Computed values

[RPBE//rev-vdW-DF2] surface reaction Al(CH3)2Cl(ads) → Al(CH3)2(ads) + Cl(ads) on Al/Co-terminated CoAl(110) initially covered with CH2CHCH2 at 3.3 per nm², supercell area of 0.91 nm² (remark: the barrier may be too high, as the path starts above the reactants' lowest state; the layer rearranges into a higher form than its reference, and a lower one may exist; no saddle, and the path may rise further): energy of the proposed path's top relative to the gas-phase reactant = 0.76 eV
[r2SCAN with HSE06 band edges] tetragonal ZrSiO4 in I41/amd, Re substitutional on Zr: highest stable charge = 3 e
[HSE06] monoclinic HfO2 in P21/c, C on O's site next to W on Hf's site, charge -1, spin 1/2, on the O site with 4 Hf at a mean 2.20 Å, about C1 symmetry, nucleus: O with 1 W at 2.14 Å and 3 Hf at 2.15 to 2.29 Å, 2.14 Å from the atom with the most spin: principal ¹⁷O hyperfine value (smallest in size) = -0.37 MHz, principal ¹⁷O hyperfine value (middle in size) = -1.82 MHz, principal ¹⁷O hyperfine value (largest in size) = -11.8 MHz, core-polarization part of the isotropic ¹⁷O hyperfine coupling = 1.34 MHz
[r2SCAN] CuAu-type In0.5Ga0.5As, pair made of a missing Ga atom and a H interstitial, In and Ga in alternate (001) planes (the real alloy is mostly random), charge -2, Cs symmetry, local vibrational mode: the highest of 3, mainly a stretch of As-H: harmonic wavenumber = 2174 cm-1, harmonic wavenumber (64-site cell, one k-point) = 2207 cm-1, harmonic wavenumber (D in place of the defect's H) = 1548 cm-1
[PBEsol on HSE06 geometries] cubic Y2O3 in Ia-3, Si on Y's site next to Zr on Y's site, charge +1, spin 1/2, on the Y site with 6 O at a mean 2.28 Å and the Y site with 6 O at a mean 2.28 Å, about C1 symmetry (remark: this charge is never the stable one): net spin on all the O atoms = 0.36 electrons, net spin on all the Si atoms = 0.01 electrons, net spin on all the Y atoms = 0.24 electrons, net spin on all the Zr atoms = 0.39 electrons
[rev-vdW-DF2] SiO2(101) (α-cristobalite, 4.9 single silanols/nm²), band of the bend of OH bonded to Si (mixed with the Si-O stretch of OH bonded to Si; motion of the slab's own bonds; the lower in wavenumber of 2 such; 3 modes per cell) at the reacting site after the step Zn-O-H* + HfCl4 → Zn-O-HfCl3* + HCl (earlier: ZnMe2 binds at O-H and loses Me as CH4, then H2O replaces the grafted group's Me with OH, releasing CH4), 1.6 nm² surface cell (remark: such values missed their lab check in r2SCAN+rVV10; the product may have lower forms): harmonic wavenumber (intensity-weighted mean) = 887 cm-1
[ωB97M-V/C-PCM//B3LYP-D4] aqueous NbO(OH)2-ONbO(OH)2 + OH⁻ reaction (Nb–O cleavage, Nb2O5 cluster model), extra explicit H2O: 3, etchant: 1 mol/L, reaction type: hydrolysis (remark: this method missed its lab check; in ωB97M-V/SMD it lies below a neighboring minimum, so is no barrier from that side; includes the metal's uptake of water; the metal may hold too few waters; forms with a further bridge, which can be much lower, were left out): Gibbs energy of the transition state relative to the separated reactants (Nb-O breaks, 25 °C) = -101.8 kJ/mol
[HSE06 on r2SCAN geometries] amorphous In-Ga-Zn oxide (In:Ga:Zn = 4:1:1), O atom (bonded to 3 In and 1 Zn; to 3 In and 2 Zn without the defect; 3.38 Å from the defect) at interstitial H (charge -1; as a hydroxyl; nearest metals Zn at 2.5 Å, In at 2.5 Å, In at 2.7 Å, In at 2.8 Å and In at 3.0 Å) (remark: such values missed their lab check; a learned potential made the glass; metals trap two of the electrons, and in HSE06 such forms are almost never as stable as charge +1; includes a lasting rearrangement of the glass): quadrupole coupling C_Q of ¹⁷O = 2.19 MHz
[r2SCAN] interstitial O near the interface of SiO2 on Si0.5Ge0.5(001) strained to Si, 3.7 Å into the amorphous SiO2 from interface 2, bonded to 1 O + 1 Si at charge 0, bonded to 2 Si at charge -2, Fermi level at the VBM of Si0.5Ge0.5, against O2 molecules (remark: one site in one model; not converged with the cell's size; its depth differs with its charge; not checked against measurements): formation energy (charge -2) = -0.08 eV
[HSE06 on r2SCAN geometries] amorphous In-Ga-O with In:Ga = 2:1, O atom (bonded to 2 In and 1 Ga; 3.55 Å from the defect) at an O vacancy holding one H (charge +1; as H on metal; the missing O was bonded to 2 In and 1 Ga; nearest metals Ga at 2.0 Å, In at 2.1 Å, In at 2.2 Å, In at 3.4 Å and In at 3.6 Å) (remark: such values missed their lab check; a learned potential made the glass; includes a lasting rearrangement of the glass): quadrupole coupling C_Q of ¹⁷O = 4.93 MHz
[r2SCAN] rutile GeO2 in P42/mnm, pair made of a N substitutional on O and a missing O atom, charge +4, C1 but nearly Cs symmetry, local vibrational mode: the highest of 2, mainly a stretch of O-N (remark: its lab check passed, but had no case like this): isotope shift of the harmonic wavenumber (¹⁵N in place of ¹⁴N at the defect's N) = -21.5 cm-1, isotope shift of the harmonic wavenumber (¹⁸O in place of ¹⁶O at an O 1.31 Å from the defect's N) = -33.6 cm-1
[ωB97M-V/SMD//B3LYP-D4] cleavage of the Sn–O bond in the tin-oxo resist model cluster Sn(OH)3-OSn(OH)2CH3 by aqueous HF, plus 3 explicit H2O, etchant conc. 1 M, route beginning with attachment of the incoming group to the metal (remark: this method missed its lab check; includes the metal's uptake of water; the metal may hold too few waters; forms with a further bridge, which can be much lower, were left out): electronic energy of the reactant complex relative to the separated reactants = -132.6 kJ/mol, electronic energy of the first transition state relative to the separated reactants (Sn-F forms and H transfer) = -82.4 kJ/mol, electronic energy of the intermediate relative to the separated reactants (with the bond whole and a new group other than water on the metal) = -160.1 kJ/mol, electronic energy of the second transition state relative to the separated reactants (Sn-O breaks) = -117.2 kJ/mol, electronic energy of the product complex relative to the separated reactants = -137.3 kJ/mol
[PBE0-D3(BJ)/SMD//B3LYP-D4] aqueous oxidation of the Si-Si bond of SiH(OSiH3)(SiH3)-SiH3 (a cluster model of silicon's native oxide) by ClO⁻, 1 M etchant, 3 extra explicit solvent waters, competing path to the lowest found, oxidation in multiple steps (remark: this method missed its lab check; only the oxidant's O transfer was searched, and its Cl transfer may be much faster): Gibbs energy barrier at 25 °C (largest rise from the reactants or any minimum reached first) = 45.5 kJ/mol
[r2SCAN+rVV10] single Mg adatom at an A step (with a square microfacet) of Os(0001): energy at the step's foot relative to the terrace = -0.993 eV
[r2SCAN] amorphous In-Zn-O with In:Zn = 1:5, Zn atom (bonded to 4 O; 2.74 Å from the defect) at an O vacancy holding one H (charge +1; as H on metal; the missing O was bonded to 2 In and 2 Zn; nearest metals Zn at 1.9 Å, In at 2.2 Å, In at 2.4 Å, Zn at 2.7 Å and Zn at 3.6 Å) (remark: such values missed their lab check; a learned potential made the glass): quadrupole coupling C_Q of ⁶⁷Zn = -25.0 MHz, field-gradient asymmetry η = 0.42
[r2SCAN+rVV10//rev-vdW-DF2] CH2CH(a) → C2H2(a) + H(a) on Ti5Si3(0001)-Si/Ti (remark: not checked against measurements; run without spin, with rev-vdW-DF2's change with spin added; the program warned about an electronic state): reaction energy (each species adsorbed separately) = -2.01 eV
[r2SCAN ΔSCF on r2SCAN+rVV10 geometries] p(2×2)-O/Ir(111) (0.25 ML, fcc hollow), C atom (bonded to H and 2 C, and to Ir of the surface; one of 3 alike) of intact adsorbed CpH, surface coverage 0.98 nm⁻² (remark: its lab check passed, but had no case like this; a bond of the surface opens): core-level C 1s binding energy (from the Fermi level, calibrated to one measured line) = 283.76 eV
[PBE0-D3(BJ)//ωB97X-D3(BJ)] homogeneous gas-phase protolytic reaction between Mo(CH3O)Cl4 and CH3OH producing Mo(CH3O)2Cl3 and HCl (remark: the same calculation in ωB97M-V missed its lab check on transition metals' reaction enthalpies): reaction enthalpy at 298 K = -21.5 kJ/mol
[rev-vdW-DF2] reaction Al(EtCp)Cl2* → AlCl2* + (EtCp)* on Al-terminated NiAl(100) (remark: this method missed its lab check; an adsorbate's ring lies on the surface, and has nearly left its metal): activation barrier from the adsorbed reactant = 0.04 eV
[ωB97M-V//ωB97X-D3(BJ)] gas-phase dissociation VCl3(OSiMe3)⁺ → VCl3 + OSiMe3⁺ (rearranged) (remark: not checked against measurements): dissociation energy at 0 K = 1.31 eV
[HSE06 on r2SCAN geometries] Te-substituted AlP (F-43m, P-site dopant fraction 6.25%, dopant concentration 1.5×10²¹ cm⁻³), neutral dopants in a periodic supercell, undoped r2SCAN lattice parameters, without SOC (remark: not checked against measurements): dopant scattering potential for electrons (rms matrix element times cell volume, between states 1.15 Å⁻¹ apart and 0.00 eV from the band edge) = 100 eV Å³
[r2SCAN] diffusion of the pair of substitutional Cl and a vacancy on Co sites in bulk CoSi2 (remark: this method missed its lab check; a path might leave an antisite behind): migration barrier = 2.72 eV
[r2SCAN+rVV10] shorted FeCAP made of (001)-oriented Pca21 ZrO2 and Mo(110) electrodes, 8 cation planes thick, bcc Mo strained to fit the film, abrupt single-domain model, polarization counted from cubic fluorite, with 1/2 O added for each outermost cation at its top interface, polarized away from the top interface, planes counted from the interface that the polarization points away from (remark: not checked against measurements): mean cation Bader charge in cation plane 7 = 2.67 e, mean cation Bader charge in cation plane 8 = 2.27 e
[rev-vdW-DF2] the reaction Rh(EtCp)(chd)* → Rh(cyclo[CH2CHCHCHCHCH])(EtCp)* + H* on Rh(111) precovered with 1.3 (EtCp) per nm², 1.57 nm² cell, chd: 1,3-cyclohexadiene: C-H distance in the transition state (breaking bond) = 1.49 Å, magnitude of the transition state's imaginary frequency (rigid slab) = 869 cm-1, net Bader charge on the adsorbate in the transition state = 0.00 e, zero-point correction to the forward barrier = -0.15 eV
[r2SCAN] Ge in Fd-3m, ordered Si-for-Ge substitution (1 per 16 Ge sites), neutral Ge15Si supercell, space group R3m, uniaxial tension along [111], all other stress components relaxed: transverse strain (perpendicular to the load and to [1-10], at 15% tensile strain) = -1.2 %, transverse strain (perpendicular to the load and to [1-10], at 17.5% tensile strain) = -1.4 %, transverse strain (perpendicular to the load and to [1-10], at 20% tensile strain) = -1.5 %
[r2SCAN] interstitial H near the interfaces of the ZrO2/SiO2 stack on Si(001), 6.5 Å into the Si from interface 1, the upper (001) face of Si against SiO2, bonded to 2 Si at charge +1, bonded to 1 Si at charge -1, Fermi level at the VBM of Si, against H2 molecules (remark: one site in one model; its depth differs with its charge; not checked against measurements): formation energy (charge -1) = 2.15 eV
[DD-RSH-CAM] sapphire (Al2O3), Y substitutional on Al (remark: a further charge may be stable): highest stable charge = 1 e
[CCSD(T)//ωB97X-D3(BJ)] gas-phase ligand-exchange reaction Ti(CH3)Cl3 + AlCl3 → TiCl4 + Al(CH3)Cl2 (remark: not checked against measurements; its basis overbinds saddles with such heavy atoms, so the barrier is probably too low): activation enthalpy at 298 K (from separated reactants, singlet path) = 2.2 kJ/mol
[ωB97M-V/C-PCM//B3LYP-D4] aqueous HF cleaving the Si-Si bond of SiH2(NH2)-SiH3 (silicon-rich nitride, cluster model), 1 M etchant, 3 more waters treated explicitly, associative channel (remark: this method missed its lab check): Gibbs energy of the reactant complex relative to the separated reactants (25 °C) = 19.7 kJ/mol, Gibbs energy of the first transition state relative to the separated reactants (Si-F forms, 25 °C) = 20.9 kJ/mol, Gibbs energy of the first intermediate relative to the separated reactants (adduct, 25 °C) = -41.7 kJ/mol, Gibbs energy of the second intermediate relative to the separated reactants (adduct, 25 °C) = 8.5 kJ/mol, Gibbs energy of the third transition state relative to the separated reactants (Si-Si breaks, 25 °C) = 46.2 kJ/mol, Gibbs energy of the third intermediate relative to the separated reactants (with the bond broken and a new group on the center, 25 °C) = 29.7 kJ/mol
[RPBE//r2SCAN+rVV10] hydrogen-terminated silicon (110) with one Si-H bond per top-layer atom, etch step (*Si)(*SiH)2Si• + HBr(g) → (*Si)(*SiH)2SiBr + H(g) (the dangling bond taking Br from HBr), cell area 1.25 nm² (remark: not checked against measurements): adsorption energy before reaction (negative if bound) = -0.03 eV, reaction energy (from the separated reactants to the separated products) = 0.67 eV, reaction energy (from the separated reactants to the adsorbed products, before desorption) = 0.67 eV, desorption energy of the gaseous product = 0.00 eV
[r2SCAN] amorphous mixed oxide of indium, gallium and zinc in the atomic proportions 2:3:1, O atom (bonded to 1 In and 2 Ga; 2.30 Å from the defect) at interstitial H (charge +1; as a hydroxyl; nearest metals Ga at 2.4 Å, In at 2.5 Å, Ga at 2.5 Å, Ga at 2.8 Å and Ga at 3.0 Å) (remark: such values missed their lab check; a learned potential made the glass; includes a lasting rearrangement of the glass): quadrupole coupling C_Q of ¹⁷O = 5.37 MHz, field-gradient asymmetry η = 0.35
[HSE06] wurtzite ZnO, pair made of a Ga substitutional on Zn and a Na substitutional on Zn, most stable geometry for each charge state (remark: not checked against measurements): change in formation energy at a hydrostatic volume change of -1.5% (charge 0) = 59 meV, change in formation energy at a hydrostatic volume change of +1.5% (charge 0) = -61 meV, change in formation energy at -2% biaxial strain in the (001) plane (charge 0) = 111 meV, change in formation energy at +2% biaxial strain in the (001) plane (charge 0) = -133 meV, change in formation energy at -1% strain under uniaxial stress along [100] in the most favourable orientation (charge 0) = 12 meV, change in formation energy at +1% strain under uniaxial stress along [100] in the most favourable orientation (charge 0) = -25 meV